DFT results

The reaction Si-O + H2O → Si-OH + H-O of one molecule with one Si-O bond in OH-containing amorphous SiO2 (OH/Si molar ratio 1/6, cell composition Si36O75H6) (breaking one 1.63 Å bond, chosen for its low saddle-point energy, between an attacked Si with 4 O ligands and a leaving O linking 2 Si at an angle of 138°) was studied in PBE0-D3(BJ) on r2SCAN+rVV10 geometries (remark: the glass is a bond-switching model), where its calculated Γ-point band gap of the cell before the molecule is introduced equals 8.26 eV, its calculated Eg(Γ) of the cell in the reactant complex equals 7.65 eV, its calculated band gap Eg at Γ for the transition structure equals 8.01 eV and its calculated Γ-point band gap of the product supercell equals 8.18 eV.